Formula & Symmetry & System & Functional & Mean density of states in a window of roughly ±0.4 eV centred on E$_{F}$ [states/eV per atom] & Spin polarization near the Fermi level [%] & Total spin magnetic moment of the cell [μ_B] & max. atomic spin moment m$_{s}$ [μ_B] \\
\hline
Fe$_{6}$Co$_{2}$PdNi$_{3}$ & P2/m, No. 10 & neutral nickel on the iron site (Ni$_\text{Fe}$) (next to 3 Co, 4 Fe, 3 Ni and 2 Pd), periodic cell with 24 atoms & WC & 0.893 & -47.67 & 40.57 & 2.673 \\